Simulation summary

| Crystal | System | Functional | Remark | log rate (base 10, s⁻¹ per free site) with the gas at 1 Torr as the initial state, at 400 °C | log rate (base 10, s⁻¹ per free site) with the gas at 1 Torr as the initial state, at 600 °C | log rate (base 10, s⁻¹ per free site) with the gas at 1 Torr as the initial state, at 800 °C | log rate (base 10, s⁻¹ per free site) with the gas at 1 Torr as the initial state, at 1000 °C | Base-10 logarithm of the rate constant (s⁻¹) at 400 °C, with the adsorbed state as the initial state |
|---|---|---|---|---|---|---|---|---|
| 2×1 reconstruction of the clean Si(001) surface | reaction GeH4(g) → GeH3* + H* (dissociative adsorption; GeH3 goes to the P atom and H to the Si atom) at the two atoms of one dimer (bare Si and bare P), 2.36 nm² surface cell | transition-state theory on rev-vdW-DF2//r2SCAN+rVV10 | r2SCAN+rVV10 missed its lab check on barriers | 1.6 | 2.0 | 2.3 | 2.5 | 10.0 |